Computed values

compound & symmetry & method & compression modulus [GPa] \\
\hline
Ti$_{2}$PtPdIn$_{2}$ & P-6m2, No. 187 & MACE-MPA-0 (machine-learned potential) & 119 \\
V$_{5}$W$_{4}$ & P-3m1, No. 164 & PET-MAD-S 1.6 (machine-learned potential) & 198 \\